Simulation summary

formula & space group & case & method & remark & result \\
\hline
c-silicon & - & scandium on a lattice site, charge 0, spin 1/2, about Cs symmetry, nucleus: Si with 4 Si at 2.32 to 2.36 Å, 2.32 Å from the atom with the most spin, mean of 2 alike & DD-PBE0 on HSE06 geometries & sensitive to the k-mesh & net spin within the atom's Voronoi cell 0.018 electrons \\
monoclinic hafnium oxide & P2$_{1}$/c & fluorine-for-oxygen substitution, charge 0, spin 1/2, on the O site with 3 Hf at a mean 2.08 Å, about C1 symmetry, nucleus: Hf with 7 O at 2.04 to 2.25 Å, 3.53 Å from the atom with the most spin & HSE06 & - & net spin within the atom's Voronoi cell 0.011 electrons; d-projected spin magnetization within the atom's PAW sphere 0.010 electrons \\
β-silicon carbide & - & oxygen-for-carbon substitution, 3C polytype, charge +1, spin 1/2, about Td symmetry, nucleus: C with 4 Si at 1.88 to 1.89 Å, 4.66 Å from the atom with the most spin, mean of 12 alike & r²SCAN on HSE06 geometries & the cell is far too small for this state & net spin within the atom's Voronoi cell 0.004 electrons \\
beta-silicon nitride & - & arsenic-for-silicon substitution, charge -2, spin 1/2, about C1 symmetry, nucleus: Si with 4 N at 1.70 to 1.75 Å, 2.7 Å from the atom with the most spin & DD-PBE0 on HSE06 geometries & this charge is never the stable one & net spin within the atom's Voronoi cell 0.033 electrons \\
low quartz (silica) & - & gold interstitial, charge +2, spin 1/2, about C2 symmetry, nucleus: Si with 4 O at 1.57 to 1.70 Å, 2.91 Å from the atom with the most spin, mean of 2 alike & HSE06 & - & net spin within the atom's Voronoi cell 0.000 electrons; d-projected spin magnetization within the atom's PAW sphere -0.001 electrons \\